Simulation summary

GeSi2 (space group #12), -1.5% [100] uniaxial strain
functional: SevenNet-l3i5 (machine-learned potential)
energy difference ΔE with respect to the unstrained lattice: 1.605 meV atom⁻¹
tension-positive uniaxial stress: -1.588 GPa

HfMoN2 (space group P-3m1)
functional: MACE-MPA-0 (machine-learned potential)
G_VRH: 115.9 GPa
Hill Young's modulus EH: 302.8 GPa
elastic constant C11: 364.2 GPa
elastic constant C12: 153.7 GPa
elastic constant C13: 211.0 GPa
elastic constant C33: 525.9 GPa